## single Nb atom adsorbed on W(100)
r²SCAN+rVV10 results
remark: the slab's magnetism may be an artefact
nearest W neighbor distance in the transition-state geometry of the most favorable hop: 2.35 Å
vertical distance above the clean surface's outermost atom at the saddle of the minimum-barrier hop: 1.19 Å
q_Bader at the saddle point of the easiest hop: 0.38 e
size of the adatom's Hirshfeld spin moment at the activated state of the easiest hop: 0.06 μB

## single Ta adatom on bare W-terminated WC(0001)
r²SCAN+rVV10 results
nearest W neighbor distance in the transition-state geometry of the most favorable hop: 2.51 Å
vertical distance above the clean surface's outermost atom at the saddle of the minimum-barrier hop: 1.99 Å
q_Bader at the saddle point of the easiest hop: 0.21 e
size of the adatom's Hirshfeld spin moment at the activated state of the easiest hop: 0.51 μB